We ran PBEsol on the CoFe4(1 0 0) surface (C2/m, #12) (d_slab = 3.5 Å) (remark: doubtful) and found that its avg. NN distance r_NN is 2.260 angstrom, its vertical distance between the film's topmost and bottommost nuclei is 2.481 angstrom and its shortest interatomic distance d_min is 2.238 angstrom.
We ran SevenNet-l3i5 (machine-learned potential) on Ga2Fe6Mn6AsP (I-42m, #121) and found that its atomic volume is 12.0 Å3/atom.
We ran PBEsol on Sb2ScFeO6 (R3m, #160) (remark: not the ground state) and found that its heat of formation is -1.84 eV atom⁻¹.
We ran PBE on the (11-20) surface of Zn4SSe2Te (P3m1) (8.2 Å film) and found that its theoretical bandgap energy is 1.88 eV.
When Ti2PbCaO6 (Pmm2, #25) is calculated with WC, the atomic volume is 12.6 Å3/atom.
We ran PBEsol on the ZnCl2(1 0 0) surface (Pna21, #33) (d_slab = 9.6 Å) and found that its surface energy per unit area is 0.30 J/m2.
When the C49 ZrSi2(1 1 0) surface (d_slab = 10.7 Å) is calculated with LDA (remark: doubtful: it includes the strain energy of another functional's geometry), the surface energy per unit area is 2.14 J/m2.
We ran r2SCAN on In4Ga4AsP7 (Pm) and found that its atomic volume is 23.2 Å3/atom.
We ran PBEsol on a Cr atom occupying a vanadium lattice site in VWC2 (Pmm2, #25) (doped with 12.5% chromium) and found that its electronic density of states near the Fermi level (within about 0.4 eV) is 0.566 states/eV per atom.
We ran PBE+U on HgMnO3 (Pm-3m) (remark: doubtful) and found that its electronic density of states near the Fermi level (within about 0.4 eV) is 0.446 states/eV per atom and its degree of spin polarisation around E_F is 54.97 %.
When Rh3Ag (Pm-3m, #221) is calculated with PBEsol (remark: doubtful), the electronic density of states near the Fermi level (within about 0.4 eV) is 1.611 states/eV per atom.
When the ordered W0.4Mo0.6(1 0 0) surface (C2/m, #12) (d_slab = 3.5 Å) is calculated with PBE, the E_vac − E_F is 4.25 eV.
We ran PBE on a neutral N vacancy (site 3 of 3) in Ga2Al2N3P (Cm) (32-atom cell) and found that its mean outward relaxation of the nearest neighbours around the defect is 0.001 angstrom and its maximum atomic displacement in the host lattice is 0.202 angstrom.
When a Bi atom occupying a Pb lattice site in PbSiC2 (R3m, #160) (-1% biaxial strain in the (0001) plane (indexed on the ordered cell), 25% Bi doping) is calculated with rSCAN, the theoretical ε(lowest unoccupied) − ε(highest occupied) is 0.000 eV.
We ran B3LYP on an isolated sheet of 2H-WTe2 (P63/mmc, #194) (layer count 1) and found that its electron affinity is 3.23 eV.
When Hf3Zr2SnO2 (C2) is calculated with PBEsol, the atomic volume is 17.3 Å3/atom.